The reaction O-H* + HfCp(NMe2)3 → O-Hf(C5H5)(NMe2)2* + HNMe2 (HfCp(NMe2)3 = (cyclopentadienyl)tris(dimethylamido)hafnium) on amorphous Si2N2O slab bearing NH2 (1.7 nm⁻²), OH (3.4 nm⁻²) and NH (3.4 nm⁻²) (supercell area 1.18 nm², p_gas = 10 Pa) was studied in transition-state theory on rev-vdW-DF2//r²SCAN+rVV10 (remark: this method missed its lab check on sticking probabilities; its edge-sharing tetrahedra may be unusually reactive; one patch of a glass that a learned potential made; the slab has a lower form), where its Arrhenius parameter Ea for the rate constant from the adsorbed state at 250 °C equals 0.04 eV, its log10 k_fwd (k_fwd in s⁻¹, adsorbed reactant) at 250 °C equals 12.2, its log10(k_−1/s⁻¹) for the reverse step at 250 °C equals 8.1 and its base-10 logarithm of the reactive sticking coefficient, 250 °C equals -0.2.

The band of the bend of SiH bonded to two Cl and Si (the lower in wavenumber of 2 such; one mode per cell) at the reacting site after the step SiH2Cl2(g) → SiHCl2* + H* (at two bonded surface atoms (bare Si and bare Si)) on Si(110) surface with all other sites capped by H (1.3 nm² supercell) was studied in rev-vdW-DF2 (remark: not checked against measurements; the product may have lower forms), where its IR band intensity per simulation cell (electric field along the surface normal) equals 59 km/mol.